First-principles data

GGA-PBEsol predicts that GeFe2O4 (Fd-3m, #227) (+1.5% biaxial strain in the (111) plane, other dimensions held) (remark: doubtful) has an average in-plane stress (tensile positive) of 5.757 GPa.